Computed values

gas-phase abstraction Ru(acac)3 + H → Ru(CH3C(O)CHC(CH2)O)(acac)2 + H2, acac: acetylacetonate | ωB97X-D3(BJ) | C–H bond distance (reacting bond, first reactant) 1.10 Å | first-reactant Mayer bond order for the C–H bond that undergoes reaction 0.96 | Hirshfeld partial charge on the Ru atom of the first reactant 0.57 e | first-reactant Hirshfeld net charge on the reacting C -0.11 e
transition state of the gas-phase abstraction Ir(EtCp)(CO)2 + CH3 → Ir(cyclo[C(CHCH3)CHCHCHCH])(CO)2 + CH4, doublet reaction channel | ωB97X-D3(BJ) | C-H distance (breaking bond) 1.28 Å | C–H Mayer BO (bond being broken) 0.55 | d(C–H) of the forming bond 1.42 Å | C–H Mayer bond order (forming bond) 0.49
Br + Al(C2H5)3 → HBr + Al(CH3CH)(C2H5)2 (abstraction, gas phase) | ωB97X-D3(BJ) | C–H bond distance (reacting bond, first reactant) 1.11 Å | first-reactant Mayer bond order for the C–H bond that undergoes reaction 0.90 | Hirshfeld partial charge on the Al atom of the first reactant 0.57 e | first-reactant Hirshfeld net charge on the reacting C -0.26 e
the transition state of the gas-phase abstraction Co(acac)2 + O → Co(CH3C(O)CHC(CH2)O)(acac) + OH, sextet path; acac: acetylacetonate | ωB97X-D3(BJ) | C-H distance (breaking bond) 1.35 Å | C–H Mayer BO (bond being broken) 0.54 | d(O–H) of the forming bond 1.31 Å | O–H Mayer bond order (forming bond) 0.36
transition state of the gas-phase abstraction Ru(CH2CHCHCH2)(PhEt) + Br → Ru(cyclo[C(CHCH3)CHCHCHCHCH])(CH2CHCHCH2) + HBr, doublet path; PhEt: ethylbenzene | ωB97X-D3(BJ) | C-H distance (breaking bond) 1.56 Å | C–H Mayer BO (bond being broken) 0.30 | d(Br–H) of the forming bond 1.58 Å | Br–H Mayer bond order (forming bond) 0.67
reactant complex of the gas-phase abstraction Pt(CH3)3Cp + O → Pt(CH2)(CH3)2Cp + OH, S = 1 | ωB97X-D3(BJ) | r(C–H) of the scissile bond 1.10 Å | Mayer bond order of the C–H bond broken in the reaction 0.95 | distance between the O and H atoms that become bonded in the reaction 2.27 Å | bond order (Mayer) of the O–H bond formed on going from reactants to products 0.00